DFT results

Within r2SCAN + transition-state theory with a kT/h prefactor, near-interface trivalent silicon (two Si back bonds, one O back bond), HfSiO₄ on Si(001) (0.7 Å into the Si from interface 1, the upper (001) face of Si against HfSiO4, total charge -1, reaction: Si-H + H in a bond of the channel → bare Si + H2) (remark: one path at one site in one model; the bonds that change differ from those named; the H2 is bound to the site; the reactants have a lower arrangement; the same calculation in HSE06 missed its lab check) is found to have a log10(k_forward [s⁻¹]), ZPE included, at 125 °C of 3.8 and a log10(k_forward [s⁻¹]), ZPE included, at 400 °C of 7.8.

Within r2SCAN+rVV10, an MFM capacitor at V = 0 (film: Pca21 Hf₀.₅Zr₀.₅O₂ (001), both electrodes: IrO₂ (100) with O termination) (8 cation planes thick, ordered alloy, rutile IrO2 strained to fit the film, abrupt single-domain model, polarization counted from cubic fluorite, with 1/2 O added and 1/2 H added for each outermost cation at its top interface, polarized toward the top interface, at the interface that the polarization points toward) (remark: not checked against measurements; the film reconstructed here) is found to have a 2D density of O(film)···Ir(electrode) close contacts of 7.6 per nm², a minimum distance between O in the film and Ir in the electrode of 1.96 angstrom, an average O(film)–Ir(electrode) bond length of 2.02 angstrom, a 2D density of Hf(film)···O(electrode) close contacts of 5.0 per nm², a minimum distance between Hf in the film and O in the electrode of 2.15 angstrom and an average Hf(film)–O(electrode) bond length of 2.40 angstrom.

Within transition-state theory on RPBE with r2SCAN+rVV10's prefactor, one Sn atom adsorbed on the (0001) face of Ru whose fcc hollows are saturated with H (remark: the same calculation in r2SCAN+rVV10 missed its lab check on barriers) is found to have a site-to-site jump frequency per path along the easiest direction at 25 °C of 68 s⁻¹, a site-to-site jump frequency per path along the easiest direction at 100 °C of 9700 s⁻¹, a site-to-site jump frequency per path along the easiest direction at 250 °C of 2.7e+06 s⁻¹ and a site-to-site jump frequency per path along the easiest direction at 400 °C of 6.3e+07 s⁻¹.

Within r2SCAN ΔSCF on r2SCAN+rVV10 geometries, a C atom (bonded to 3 H and C, and to Hf of the surface) of intact adsorbed AlMe2(OiPr) on fluorinated m-HfO₂(1̄11) slab with 18.3 F atoms per nm² of surface (at a coverage of 0.76/nm²) (remark: not checked against measurements; the surface is metastable, as it has a lower form; a bond of the surface opens) is found to have a C 1s core-level shift with respect to C bound to 3 H and one C in gas-phase dimethylaluminum isopropoxide (DMAI) of 2.03 eV, an initial-state part of the C 1s shift (relative to C bonded to 3 H and C in gaseous AlMe2(OiPr)) of 2.97 eV and a final-state effect on the C 1s binding-energy shift with respect to C bonded to 3 H and C in gaseous dimethylaluminum isopropoxide of -0.94 eV.

An ordered monolayer of the amine C10H6F17N (R-NH2 → RNH2*, R = 1H,1H,2H,2H-perfluorodecyl) on bare tetragonal SrTiO3(001), TiO2-ended (grafting density 1.65 molecules/nm², 1 per simulation cell) was studied in BEEF-vdW on rev-vdW-DF2 geometries (remark: this kind of calculation missed its lab check; such changes were mostly too negative), where its coating-induced work function change Δφ from the vacuum level shift under flat-band conditions equals -1.05 eV.

Sn on Ga's site with added H near the interface of amorphous Al2O3 on β-Ga2O3(-201) (0.5 Å into the β-Ga2O3 from interface 1) was studied in r²SCAN (remark: one site in one model; not checked against measurements), where its binding energy (positive if bound) relative to interstitial H 4.3 Å into the β-Ga2O3 (Fermi level at the VBM of β-Ga2O3) equals -0.05 eV and its binding energy (positive if bound) relative to interstitial H 4.3 Å into the β-Ga2O3 (Fermi level at mid-gap of β-Ga2O3) equals -0.05 eV.

Within rev-vdW-DF2//r2SCAN+rVV10, the removal of one surface atom as GaF3(g) on GaN(101̄0) with F singly capping each top Ga and H singly capping each top N, after replacing 4.1 N per nm² with 3 F each (lateral cell area of 0.99 nm²) (remark: not checked against measurements; an upper bound) is found to have a lowest-energy removal cost among the sites examined, any ligands taken off the surface of 1.97 eV.

A surface O atom (bonded to 3 La, and to C of the adsorbate; 0.3 Å below the adsorbate-free surface's top heavy atom) beside intact adsorbed acetylacetone (enol) on La₂O₃(0001) (hexagonal, hydroxylated, 10.0 OH/nm²) (at a coverage of 0.83/nm²) was studied in r2SCAN ΔSCF on r2SCAN+rVV10 geometries (remark: its lab check passed, but had no case like this; one of several forms of this termination; the surface is metastable, as it has a lower form; at best metastable, as a reacted form is lower; a bond of the surface opens; a little less sure, as it converged slowly), where its O 1s binding energy (referenced to the vacuum level of the adsorbate-free surface, calibrated to one measured line) equals 533.94 eV.

Within r²SCAN, an O atom (bonded to 3 In; 3.09 Å from the defect) at an O vacancy holding one H (charge +1; as H on metal; the missing O was bonded to 2 In, 1 Ga and 1 Zn; nearest metals Zn at 2.0 Å, In at 2.2 Å, In at 2.3 Å, Ga at 2.5 Å and In at 3.3 Å) in amorphous mixed oxide of indium, gallium and zinc in the atomic proportions 1:2:1 (remark: such values missed their lab check; a learned potential made the glass) is found to have a ¹⁷O C_Q of 5.14 MHz and a quadrupolar asymmetry of 0.53.

Within HSE, the complex formed by Sc substituting for Si and vanadium substituting for Si in 4H-SiC (4H structure, complex on a Si k-site and a second Si k-site, net charge +1, spin state S = 1/2, approximate point group C1) is found to have a spin population summed over all C atoms of 0.87 electrons, a spin population summed over all Sc atoms of 0.10 electrons, a spin population summed over all Si atoms of 0.03 electrons and a spin population summed over all V atoms of -0.01 electrons.

the Al(CH₃)₂ClI* → Al(CH₃)ClI* + CH₃* step on Al-terminated D0₂₃ ZrAl₃(110) was studied in RPBE//rev-vdW-DF2 (remark: this method puts whole depositions too far uphill), where its energy change of the surface reaction, each species adsorbed on its own equals -0.27 eV.

Within ωB97X-D3(BJ), the transition state of the gas-phase abstraction Ru(CH3)Cp(CO)2 + O → Ru(CH2)Cp(CO)2 + OH (reaction path with spin multiplicity 3, step 1 of 2) is found to have an absolute frequency of the imaginary mode of 629 cm^-1, a Hirshfeld fragment charge (first reactant) of 0.15 e and a sum of atomic spin populations over the first reactant of 0.47.

Within PBEsol on rescaled r2SCAN geometries, cleavage along a (001) plane decorated with O interstitials in tetragonal MoSi₂ in I4/mmm, no. 139 (C11b structure with 2.44 O atoms per nm² (equivalently 1 per 4 2D primitive cells), neutral cell, separation between planes 1.33 Å apart, both cleavage faces terminated by Si) (remark: not checked against measurements) is found to have a change in relaxed work of separation per O atom (bulk-to-surface segregation energy, negative if embrittling) of -3.91 eV, a relative shift of the relaxed separation work from the pure-crystal value of -29.1 % and a relaxed cleavage energy (sum over both faces) of 3.74 J m⁻².

Within r²SCAN, a Ga atom (bonded to 4 O; 3.04 Å from the defect) at an O vacancy holding one H (charge +1; as H on metal; the missing O was bonded to 1 In and 2 Ga; nearest metals Ga at 1.7 Å, Ga at 2.1 Å, In at 2.5 Å, Ga at 3.0 Å and Zn at 3.6 Å) in amorphous mixed oxide of indium, gallium and zinc in the atomic proportions 3:2:1 (remark: such values missed their lab check; a learned potential made the glass) is found to have a ⁷¹Ga quadrupole coupling constant (C_Q) of 9.6 MHz and a quadrupolar asymmetry of 0.89.

Within HSE06 ΔSCF on r2SCAN geometries, a Ga atom (neighbours O at 1.89, 1.92, 1.96 and 2.01 Å; H at 1.67 Å; nearest metal In at 3.13 Å; 1.67 Å from the defect) at interstitial H (charge -1; as H on metal; nearest metals Ga at 1.7 Å, In at 1.9 Å, Ga at 2.8 Å, Ga at 3.0 Å and Ga at 3.0 Å) in amorphous In-Ga-Zn oxide (In:Ga:Zn = 2:3:1) (remark: not checked against measurements; a learned potential made the glass; usually not the lowest form at this charge; without the cell's charged background, about 0.2 eV higher per unit of positive charge) is found to have a Ga 2p core-level binding energy shift relative to the Ga average in the defect-free film of 0.06 eV.

A surface O atom (bonded to 5 Mg, and to Si of the adsorbate; 0.1 Å above the adsorbate-free surface's top heavy atom) beside intact adsorbed SiH2(NEt2)2 on clean MgO(100) surface (at a coverage of 0.57/nm²) was studied in r2SCAN ΔSCF on r2SCAN+rVV10 geometries (remark: its lab check passed, but had no case like this), where its O 1s binding energy (referenced to the vacuum level of the adsorbate-free surface, calibrated to one measured line) equals 535.18 eV, its ΔEB(O 1s) relative to the substrate line equals 1.31 eV, its initial-state component of the O 1s binding energy shift with respect to the substrate line equals 1.38 eV and its final-state component of the O 1s CLS (referenced to the substrate line) equals -0.07 eV.

H-doped MgZnO₂ (Pmc2₁), 3.12% H_O, 1.3×10²¹ cm⁻³ (ordered alloy, periodic array of neutral dopants, site beside 2 Mg and 2 Zn, at the undoped r2SCAN lattice, site symmetry m, no spin-orbit coupling) was studied in HSE06 on r2SCAN geometries (remark: not checked against measurements; another form is close in energy, and other methods may prefer it), where its M_rms·V_cell for dopant scattering of electrons (q = 0.74 Å⁻¹, states 1.26 eV from Ec) equals 190 eV Å³.

Within r²SCAN, Ge_Si–Sn_Si in alpha-quartz SiO₂ in P3₂21, no. 154 (total magnetic moment 1 μB for q = -1 and 0 μB for q = -2) (remark: the same atoms are lower as another defect; such barriers missed their lab check, and real ones can be far lower) is found to have an Eb,n (classical, CC diagram, q = -1 before capture) of 0.02 eV and a nonradiative electron capture barrier in the Marcus approximation, charge state -1 before capture of 0.02 eV.

The reaction Zr(OiPr)* + 3 F* → Zr vacancy + ZrF3(OiPr)(g) at a top Zr atom (originally bonded to 6 F) on β-ZrF₄(100) surface (lateral cell area of 1.54 nm²) was studied in ωB97M-V//r2SCAN+rVV10 (remark: not checked against measurements), where its E_des of the etch product equals 4.02 eV.

Within r²SCAN, polar orthorhombic Hf₀.₅Zr₀.₅O₂ with Sn substituting for 6.25% of the cations ((111) film, +2% biaxial strain, Hf₁₅Zr₁₅Sn₂O₆₄ SQS cell, single domain, axis 1 = long axis, axis 3 ∥ P (fluorite reference)) (remark: not checked against measurements) is found to have an elastic stiffness constant C11 of 198 GPa, an elastic stiffness constant C22 of 361 GPa, an elastic stiffness constant C33 of 358 GPa, an elastic stiffness constant C23 of 103 GPa, an elastic stiffness constant C13 of 32 GPa and an elastic stiffness constant C12 of 65 GPa.

The Taᵢ defect in cubic ZrC in Fm3̄m, no. 225 was studied in r²SCAN, where its QTAIM atomic charge q(Ta) equals 1.34 e, its local magnetic moment on Ta equals 0 Bohr magnetons, its relaxation volume ΔV_rel equals 28.2 Å³, its shortest Ta-C interatomic distance equals 2.03 angstrom and its shortest Ta-Zr interatomic distance equals 2.51 angstrom.

Within ωB97M-V//ωB97X-D3(BJ), the gas-phase conversion of SnH₃(CH₃) to SnH₄ via protonolysis by H₂ with release of CH₄ (remark: this method missed its lab check on activation energies) is found to have a H(TS) − H(separated reactants) at 298 K on the singlet (S = 0) surface of 289.7 kJ/mol.

The reaction PH3(g) + CH3* → PH2* + CH4(g) (exchange with a surface group; the molecule's H atom bonds to the surface group's C atom, and the rest of the molecule stays on the surface) at a surface Al atom on otherwise bare AlSb(110) (H on an adjacent Sb, 1.61 nm² surface cell) was studied in transition-state theory on RPBE//r2SCAN+rVV10 (remark: not checked against measurements; the barrier may be largely the molecule's release from another site), where its log10 of the reaction rate per free site in s⁻¹ from the gas at 1 Torr and 400 °C equals -4.8, its log10 of the reaction rate per free site in s⁻¹ from the gas at 1 Torr and 550 °C equals -3.6, its log10 of the reaction rate per free site in s⁻¹ from the gas at 1 Torr and 700 °C equals -2.7, its log10(k/s⁻¹) from the adsorbed state at 400 °C equals 2.4, its log10(k/s⁻¹) from the adsorbed state at 550 °C equals 4.1 and its log10(k/s⁻¹) from the adsorbed state at 700 °C equals 5.3.

The band of the N-C stretch of CH3 bonded to N (one mode per cell) at the reacting site after the step NMe2* → NMe* + CH3* (earlier: NMe2 is adsorbed alone) on bare Mo(110) (1.1 nm² cell) was studied in rev-vdW-DF2 (remark: such values missed their lab check in r2SCAN+rVV10; the product may have lower forms), where its harmonic frequency equals 1050 cm^-1.